Simulation summary

Crystal & Space group & System & Functional & Remark & Result & experiment \\
\hline
InSb & Cmcm & Cd substituting for In (next to 6 Sb), 1 in 12 & WC & doubtful: it includes the strain energy of another functional's geometry & substitution energy E_sub 0.23 eV & - \\
InGaP2 & Pmn21 & Si substituting for Ga, under -2.25% of biaxial strain in the (001) plane, 1 in 8 & r²SCAN+rVV10 & doubtful: it includes the strain energy of another functional's geometry & substitution energy E_sub 1.74 eV & - \\
pyrite-type zinc disulfide & - & (001) surface plane, 12.0 Å thin film & HSE06@PBE & - & calculated electronic band gap 2.48 eV & bulk ZnS2 (Pa-3): band gap = 2.7 eV \\
Ta2Se8I & I422 & Te substituting for I, 1 in 4 & PET-OMAD-S (machine-learned potential) & - & substitution energy E_sub 1.20 eV & - \\
monoclinic barium carbonate (BaCO3) & C2/m & (100) surface plane, 13.5 Å thin film & DFT-PBEsol & - & average nearest-neighbor distance 1.561 Å; slab thickness between the outermost nuclei 12.00 Å; shortest interatomic contact 1.264 Å & - \\
cubic Sc3Th & Pm-3m & - & DFT-PBEsol & - & bulk modulus B 56 GPa & - \\
antiperovskite BiCa3N & - & Sn-on-Bi substitution, Sn doping level: 25% & DFT-PBEsol & - & cell parameter a 4.850 Å; ⟨d_NN⟩ (dopant site, 12-fold coordination) 3.409 Å; relative change in mean atomic volume -0.209 % & - \\
monoclinic ordered MoS1.5Se0.5 & Pm & ultrathin sheet, N = 2 layers & HSE06@PBE & doubtful & ionization potential 5.90 eV & - \\
palladium (Pd) & - & (110) surface plane, 5.5 Å thin film & DFT-PBEsol & doubtful: the average over energy may be far from the value at the Fermi level itself, and can even change the other way & DOS near E_F (about ±0.2 eV) 2.302 states/eV per atom & - \\
GeSi4C & P3m1 & - & DFT-PBE & doubtful: it includes the strain energy of another functional's geometry & E_form 0.37 eV per atom & - \\
Nb2S3Se & P3m1 & - & PBE+D3(BJ) & - & cell parameter a 3.329 Å; c 12.05 Å & - \\
rhombohedral AsI6Sb & R3 & ultrathin sheet, N = 2 layers & PBE+D3(BJ) & - & cleaving energy 0.23 J m⁻² & - \\
monoclinic BiBr4S4Sb3 & Pm & - & PBE+D3(BJ) & - & mean nearest-neighbour (NN) distance of antimony for a coordination number of 5 2.750 Å; mean nearest-neighbour (NN) distance of bismuth for a coordination number of 5 2.818 Å & - \\
monoclinic CoGe2Pd & P21 & - & DFT-PBEsol & - & average volume per atom 13.8 Å3/atom & - \\
η2-AlCu & - & (100) surface plane, 3.9 Å thin film & PET-OMAD-S (machine-learned potential) & - & surface formation energy 1.46 J m⁻² & - \\
rhombohedral lutetium oxyfluoride (LuOF) & R-3m & - & HSE06@PBE & - & calculated electronic band gap 7.00 eV & - \\